{"formula": "polar orthorhombic Hf0.5Zr0.5O2 (space group Pca2_1) with 6.25% of the cations replaced by Al and 3.12% by W", "case": "zero stress, single Zr15Hf14Al2WO64 SQS cell, homogeneous polarization switching with polar and spacer layers interchanged", "xc": "r2SCAN+rVV10", "mean anion displacement between the two polarization states, relative to the cations [Å]": 0.473, "average dynamical charge per anion along the switching path [e]": -1.94}
{"formula": "wurtzite GaN with Sr on 25% of the cation sites and Hf on 25% of the cation sites", "case": "stress-free, one quasi-random Ga24Sr12Hf12N48 cell, uniform polarization reversal through the layered hexagonal structure", "xc": "r2SCAN+rVV10", "mean anion displacement between the two polarization states, relative to the cations [Å]": 1.158, "average dynamical charge per anion along the switching path [e]": -3.06}
{"formula": "wurtzite AlN co-doped with Ti on 2.08% of cation sites and C on 2.08% of anion sites", "case": "stress-free, one Al47TiCN47 SQS, homogeneous ferroelectric reversal along the path through the layered-hexagonal nonpolar reference", "xc": "r2SCAN+rVV10", "mean anion displacement between the two polarization states, relative to the cations [Å]": 1.164, "average dynamical charge per anion along the switching path [e]": -3.00}
{"formula": "polar orthorhombic Hf0.75Zr0.25O2 (space group 29) with cation-site Sr at 6.25% and compensating O vacancies on 3.12% of the O sublattice", "case": "zero stress, single Hf23Zr7Sr2O62 SQS cell, homogeneous polarization switching with polar and spacer layers interchanged", "xc": "r2SCAN+rVV10", "mean anion displacement between the two polarization states, relative to the cations [Å]": 0.509, "average dynamical charge per anion along the switching path [e]": -1.96}
{"formula": "wurtzite Al0.75Sc0.25N co-doped with Hf on 2.08% of cation sites and C on 2.08% of anion sites", "case": "stress-free, one Al35Sc12HfCN47 SQS, homogeneous ferroelectric reversal along the path through the layered-hexagonal nonpolar reference", "xc": "r2SCAN+rVV10", "mean anion displacement between the two polarization states, relative to the cations [Å]": 1.065, "average dynamical charge per anion along the switching path [e]": -3.02}
{"formula": "ZrO2 (Pca2₁) doped with Ce at 12.5% of the cation sublattice", "case": "Zr28Ce4O64 SQS (one configuration), (111) film strained biaxially by 0%, collective polarization reversal, anions crossing the cation planes, Pbcm-mediated", "xc": "r2SCAN+rVV10", "mean anion displacement between the two polarization states, relative to the cations [Å]": 0.759, "average dynamical charge per anion along the switching path [e]": -2.03}
{"formula": "Li and P co-doped wurtzite AlN (16.7% and 16.7% of cation sites, respectively)", "case": "stress-free, one Al32Li8P8N48 SQS, homogeneous ferroelectric reversal along the path through the layered-hexagonal nonpolar reference", "xc": "r2SCAN+rVV10", "mean anion displacement between the two polarization states, relative to the cations [Å]": 1.160, "average dynamical charge per anion along the switching path [e]": -3.02}
{"formula": "polar orthorhombic (Pca21) HfO2 with Y on 6.25% of the cation sites and Ta on 6.25% of the cation sites", "case": "(001) film at -2% biaxial strain, one quasi-random Hf28Y2Ta2O64 cell, uniform polarization reversal through the tetragonal structure", "xc": "r2SCAN+rVV10", "mean anion displacement between the two polarization states, relative to the cations [Å]": 0.595, "average dynamical charge per anion along the switching path [e]": -2.02}